zincblende gallium(III) arsenide, Ir on the Ga site (IrGa), in its lowest form at each charge by DD-r²SCAN (remark: the spin is unsure) → algebraically smallest eigenvalue of Pij, the elastic dipole tensor, in the 0 charge state (positive if the crystal expands) -4.7 eV, second-largest principal component of the elastic dipole tensor for charge state 0 (positive if the defect expands the lattice) 0.9 eV, largest eigenvalue of the defect force-dipole tensor at charge 0 (positive when the defect expands the lattice) 0.9 eV
m-hafnium dioxide, Ca–Cu complex (Ca_Hf–Cu_i), in its lowest form at each charge by DD-r²SCAN (remark: the supercell may bias an open shell's anisotropy; not checked against measurements) → algebraically smallest eigenvalue of Pij, the elastic dipole tensor, in the 0 charge state (positive if the crystal expands) 8.5 eV, second-largest principal component of the elastic dipole tensor for charge state 0 (positive if the defect expands the lattice) 14.9 eV, largest eigenvalue of the defect force-dipole tensor at charge 0 (positive when the defect expands the lattice) 22.0 eV
corundum (aluminium oxide), Hf interstitial (Hf_i), in the lowest form on its migration path by DFT-r2SCAN (remark: not checked against measurements) → minimum eigenvalue of the elastic dipole tensor P(q = +2), electron chemical potential at the VBM (positive for a defect that expands the host) 36.2 eV, median eigenvalue of Pij for q = +2 and EF = Ev (positive = lattice expansion) 36.2 eV, largest eigenvalue of the defect force-dipole tensor at charge +2, with the Fermi level at the valence band edge (positive when the defect expands the lattice) 62.2 eV
4H-SiC (P63mc), B on Si's site next to Sc on Si's site, in its lowest form at each charge by DFT-HSE06 (remark: not checked against measurements) → minimum eigenvalue of the elastic dipole tensor P(q = -1), electron chemical potential at the VBM (positive for a defect that expands the host) 0.5 eV, median eigenvalue of Pij for q = -1 and EF = Ev (positive = lattice expansion) 4.6 eV, largest eigenvalue of the defect force-dipole tensor at charge -1, with the Fermi level at the valence band edge (positive when the defect expands the lattice) 5.4 eV